Task: estimate the r2SCAN meta-GGA result for the (021) surface of Li2Rh3Si5 (Ibam).
Answer: surface energy per unit area 1.3 J m-2

Q: What does r²SCAN, at 300 K with vibrations give for MgHf(BO3)2 (R-3)?
A: The mean atomic volume at T = 300 K (r²SCAN, lattice vibrations included) is 9.91 A^3/atom.

Task: estimate the r2SCAN meta-GGA result for the Zn₄Sn₃TaN₈(62-3) surface (Cm).
Answer: surface energy per unit area 0.9 J m-2

Q: What does r2SCAN meta-GGA give for Cu₄Hg₂Zn (R-3)?
A: The shear modulus G is 27 GPa and the Young's modulus of elasticity is 75 GPa.

Q: What does r2SCAN meta-GGA give for the (110) surface of ZrTa2N (P4/nmm)?
A: The work function φ is 4.0 eV.

Q: What does HSE06 with spin-orbit coupling give for PbC₂NH₈I₂Br (P1)?
A: The HSE06 Rashba fraction of the VBM spin texture is 66 %.

Task: estimate the r2SCAN meta-GGA result for Ca2Sc3N4 (R-3m).
Answer: volume per atom 15 A^3/atom

Task: estimate the HSEsol result for TlMnBr₃ (Pnma).
Answer: heat of formation -1.1 eV per atom